rhombohedral Pb4S3Se [R-3m, rhombohedral], [0001] axis strained uniaxially by -0.8% by LDA => E_strained − E_unstrained 0.228 meV per atom, longitudinal stress in uniaxial tension (+) or compression (−) -0.408 GPa
monoclinic Sn2Ge3Te5 [Cm, monoclinic], (001) biaxial strain, ε = +1.6% by PET-MAD-S 1.6 (machine-learned potential) => E_strained − E_unstrained 1.944 meV per atom, mean in-plane stress (negative in compression) -0.090 GPa
monoclinic NiCoSb6 [C2/m, monoclinic], (001) biaxial strain, ε = +1% by PBEsol => E_strained − E_unstrained 2.508 meV per atom, mean in-plane stress (negative in compression) 1.544 GPa
NiCu5Al2 [R-3m], -2% biaxial strain in the (11-20) plane by MACE-MPA-0 (machine-learned potential) => E_strained − E_unstrained 9.376 meV per atom, mean in-plane stress (negative in compression) -6.437 GPa
monoclinic Ag (silver) [C2/m, monoclinic], (001) biaxial strain, ε = +2.4% by CHGNet 0.3.0 (machine-learned potential) => E_strained − E_unstrained 3.223 meV per atom, mean in-plane stress (negative in compression) 1.098 GPa
In4PAs2Sb [Amm2], +2.25% shear strain between [001] and [100] by optB88-vdW => E_strained − E_unstrained 1.387 meV per atom, τ 0.644 GPa
ZnAl2O4 spinel [Fd-3m], +0.75% uniaxial strain along [111] by rigid-ion Morse (force field) => E_strained − E_unstrained 0.530 meV per atom, longitudinal stress in uniaxial tension (+) or compression (−) 2.430 GPa
orthorhombic PbSn2In3Li2 [Pmmm, orthorhombic], (001) biaxial strain, ε = +1.5% by PW91 (remark: doubtful: it includes the strain energy of another functional's geometry) => E_strained − E_unstrained 0.815 meV per atom